DFT results

We ran r2SCAN+U on hexagonal FeInO$_{3}$ and found that its Fe 3d electron count per atom (filled states) is 5.7, its VBM-referenced center of mass of the occupied Fe 3d partial DOS is -5.75 eV, its In 5s electron count per atom (filled states) is 0.5, its VBM-referenced center of mass of the occupied In 5s partial DOS is -4.99 eV, its In 5p electron count per atom (filled states) is 0.7 and its VBM-referenced center of mass of the occupied In 5p partial DOS is -3.36 eV.
We ran r²SCAN on Rh$_{3}$PdSn$_{2}$ [Pmc2$_{1}$, No. 26] and found that its Rh 4d electron count per atom (filled states) is 8.5, its occupied Rh 4d band center relative to the Fermi level is -2.34 eV, its Pd 4d electron count per atom (filled states) is 9.3, its occupied Pd 4d band center relative to the Fermi level is -3.07 eV, its Sn 5s electron count per atom (filled states) is 1.3 and its occupied Sn 5s band center relative to the Fermi level is -8.41 eV.
We ran r2SCAN+rVV10 on C7H4O3Pb [P21/c] and found that its C 2p electron count per atom (filled states) is 2.7, its VBM-referenced center of mass of the occupied C 2p partial DOS is -5.05 eV, its O 2p electron count per atom (filled states) is 4.7 and its VBM-referenced center of mass of the occupied O 2p partial DOS is -3.72 eV.
We ran r²SCAN on B2 LuAu [Pm-3m] and found that its Lu 5d electron count per atom (filled states) is 2.2, its occupied Lu 5d band center relative to the Fermi level is -2.99 eV, its Lu 4f electron count per atom (filled states) is 14, its occupied Lu 4f band center relative to the Fermi level is -5.50 eV, its Au 5d electron count per atom (filled states) is 9.5 and its occupied Au 5d band center relative to the Fermi level is -5.21 eV.
When BaSn$_{4}$Te$_{5}$ [Immm, No. 71] is calculated with r2SCAN+rVV10, the Ba 5p electron count per atom (filled states) is 6.0, the VBM-referenced center of mass of the occupied Ba 5p partial DOS is -13.63 eV, the Sn 5s electron count per atom (filled states) is 1.9, the VBM-referenced center of mass of the occupied Sn 5s partial DOS is -6.25 eV, the Sn 5p electron count per atom (filled states) is 1.9 and the Te 5s electron count per atom (filled states) is 1.8.
When double perovskite LiLa$_{2}$SbO$_{6}$ is calculated with r²SCAN, the La 5d electron count per atom (filled states) is 1.1, the VBM-referenced center of mass of the occupied La 5d partial DOS is -2.09 eV, the La 4f electron count per atom (filled states) is 0.2, the VBM-referenced center of mass of the occupied La 4f partial DOS is -1.26 eV, the Sb 5s electron count per atom (filled states) is 0.7 and the VBM-referenced center of mass of the occupied Sb 5s partial DOS is -7.05 eV.
When Ca3Pt2Si4 [C2/m] is calculated with r²SCAN, the Pt 5d electron count per atom (filled states) is 9.1, the occupied Pt 5d band center relative to the Fermi level is -4.37 eV, the Si 3p electron count per atom (filled states) is 3.3 and the occupied Si 3p band center relative to the Fermi level is -3.39 eV.
We ran r²SCAN on V$_{4}$ZnGaN$_{2}$ [P-6m2, No. 187] and found that its V 3d electron count per atom (filled states) is 3.8, its occupied V 3d band center relative to the Fermi level is -2.56 eV, its Zn 3d electron count per atom (filled states) is 9.9, its occupied Zn 3d band center relative to the Fermi level is -7.20 eV, its Ga 4s electron count per atom (filled states) is 1.1 and its occupied Ga 4s band center relative to the Fermi level is -6.93 eV.
When manganese mononitride [C2/m, No. 12] is calculated with r²SCAN, the Mn 3d electron count per atom (filled states) is 5.2, the occupied Mn 3d band center relative to the Fermi level is -3.50 eV, the N 2p electron count per atom (filled states) is 4.4 and the occupied N 2p band center relative to the Fermi level is -4.85 eV.
When NbV$_{4}$Ni$_{4}$P$_{4}$ [I4/m, No. 87] is calculated with r²SCAN, the P 3p electron count per atom (filled states) is 3.8 and the occupied P 3p band center relative to the Fermi level is -5.51 eV.
We ran r²SCAN on La$_{4}$ScPd$_{15}$ [P4/mmm, No. 123] and found that its La 5d electron count per atom (filled states) is 2.2, its occupied La 5d band center relative to the Fermi level is -2.98 eV, its La 4f electron count per atom (filled states) is 0.3, its occupied La 4f band center relative to the Fermi level is -2.46 eV, its Sc 3d electron count per atom (filled states) is 1.6 and its occupied Sc 3d band center relative to the Fermi level is -2.60 eV.
We ran r2SCAN+rVV10 on C$_{10}$H$_{10}$N$_{6}$O [C2/c, No. 15] and found that its C 2p electron count per atom (filled states) is 2.7, its VBM-referenced center of mass of the occupied C 2p partial DOS is -5.13 eV, its H 1s electron count per atom (filled states) is 0.6, its VBM-referenced center of mass of the occupied H 1s partial DOS is -6.45 eV, its O 2p electron count per atom (filled states) is 5.1 and its VBM-referenced center of mass of the occupied O 2p partial DOS is -3.00 eV.
We ran r²SCAN on Ba2LaCu4O8 [Cmmm] and found that its Ba 5p electron count per atom (filled states) is 5.9, its occupied Ba 5p band center relative to the Fermi level is -11.29 eV, its La 5d electron count per atom (filled states) is 1.2, its occupied La 5d band center relative to the Fermi level is -3.37 eV, its La 4f electron count per atom (filled states) is 0.3 and its occupied La 4f band center relative to the Fermi level is -2.12 eV.
When KPuCl5 [C2/c, monoclinic] is calculated with r2SCAN+U, the K 3p electron count per atom (filled states) is 6.0, the VBM-referenced center of mass of the occupied K 3p partial DOS is -11.54 eV, the Pu 6d electron count per atom (filled states) is 2.2, the Pu 5f electron count per atom (filled states) is 4.8, the VBM-referenced center of mass of the occupied Pu 5f partial DOS is -1.64 eV and the Cl 3p electron count per atom (filled states) is 5.4.
We ran r²SCAN on ScMg$_{4}$Pt$_{15}$ [P4/mmm, No. 123] and found that its Sc 3d electron count per atom (filled states) is 1.9, its occupied Sc 3d band center relative to the Fermi level is -3.10 eV, its Pt 5d electron count per atom (filled states) is 9.0 and its occupied Pt 5d band center relative to the Fermi level is -3.33 eV.
When double perovskite Ca$_{2}$ScSbO$_{6}$ is calculated with r²SCAN, the Sc 3d electron count per atom (filled states) is 1.2, the VBM-referenced center of mass of the occupied Sc 3d partial DOS is -2.24 eV, the Sb 5s electron count per atom (filled states) is 0.6, the VBM-referenced center of mass of the occupied Sb 5s partial DOS is -7.15 eV, the Sb 5p electron count per atom (filled states) is 1.1 and the VBM-referenced center of mass of the occupied Sb 5p partial DOS is -3.99 eV.
When Ta$_{4}$Mo$_{3}$ [I4/mmm, No. 139] is calculated with r²SCAN, the Ta 5d electron count per atom (filled states) is 3.9, the occupied Ta 5d band center relative to the Fermi level is -1.95 eV, the Mo 4d electron count per atom (filled states) is 5.3 and the occupied Mo 4d band center relative to the Fermi level is -1.93 eV.
When Ti$_{12}$NbSn$_{3}$ [Pmmm, No. 47] is calculated with r²SCAN, the Sn 5p electron count per atom (filled states) is 3.4 and the occupied Sn 5p band center relative to the Fermi level is -3.03 eV.
We ran r²SCAN on CaNi$_{3}$PdB [P6/mmm, No. 191] and found that its Ni 3d electron count per atom (filled states) is 8.9, its occupied Ni 3d band center relative to the Fermi level is -1.84 eV, its Pd 4d electron count per atom (filled states) is 9.5, its occupied Pd 4d band center relative to the Fermi level is -2.79 eV, its B 2p electron count per atom (filled states) is 2.8 and its occupied B 2p band center relative to the Fermi level is -4.27 eV.
When K$_{2}$AlH$_{4}$F [P4/mmm, No. 123] is calculated with r²SCAN, the F 2p electron count per atom (filled states) is 5.7 and the VBM-referenced center of mass of the occupied F 2p partial DOS is -6.61 eV.
When KCuCl$_{2}$F [I4/mcm, No. 140] is calculated with r2SCAN+U, the K 3p electron count per atom (filled states) is 6.0, the VBM-referenced center of mass of the occupied K 3p partial DOS is -11.52 eV, the Cu 3d electron count per atom (filled states) is 9.2, the VBM-referenced center of mass of the occupied Cu 3d partial DOS is -3.48 eV, the Cl 3p electron count per atom (filled states) is 5.7 and the VBM-referenced center of mass of the occupied Cl 3p partial DOS is -1.52 eV.
We ran r²SCAN on Mg$_{3}$Pd$_{2}$Ga$_{3}$ [Cmcm, No. 63] and found that its Pd 4d electron count per atom (filled states) is 9.4, its occupied Pd 4d band center relative to the Fermi level is -3.65 eV, its Ga 4s electron count per atom (filled states) is 1.4, its occupied Ga 4s band center relative to the Fermi level is -6.45 eV, its Ga 4p electron count per atom (filled states) is 2.7 and its occupied Ga 4p band center relative to the Fermi level is -2.90 eV.
We ran r²SCAN on Zr2PTe [P63/mmc] and found that its Zr 4d electron count per atom (filled states) is 3.2, its occupied Zr 4d band center relative to the Fermi level is -3.13 eV, its P 3p electron count per atom (filled states) is 3.7, its occupied P 3p band center relative to the Fermi level is -4.42 eV, its Te 5s electron count per atom (filled states) is 1.7 and its occupied Te 5s band center relative to the Fermi level is -12.62 eV.
When FeGeAsO [Pmc2$_{1}$, No. 26] is calculated with r²SCAN, the As 4s electron count per atom (filled states) is 1.6, the occupied As 4s band center relative to the Fermi level is -11.46 eV, the As 4p electron count per atom (filled states) is 3.8, the occupied As 4p band center relative to the Fermi level is -3.40 eV, the O 2p electron count per atom (filled states) is 4.9 and the occupied O 2p band center relative to the Fermi level is -5.64 eV.